A Zn atom (bonded to 5 O; to 4 O without the defect; 2.61 Å from the defect) at interstitial H (charge +1; as a hydroxyl; nearest metals Zn at 2.6 Å, In at 2.7 Å, In at 2.8 Å, Ga at 3.2 Å and Ga at 3.2 Å) in amorphous InGaZnO₄ with a low mass density of 5.53 g cm⁻³ was studied in r2SCAN (remark: not checked against measurements; a learned potential made the glass; includes a lasting rearrangement of the glass; without the cell's charged background, about 0.2 eV higher per unit of positive charge; with the core hole its sign may differ), where its initial-state Zn 1s binding-energy shift (relative to its element's mean in the defect-free film) equals -0.12 eV and its initial-state Zn 1s binding-energy shift (relative to the same atom without the defect) equals 0.25 eV.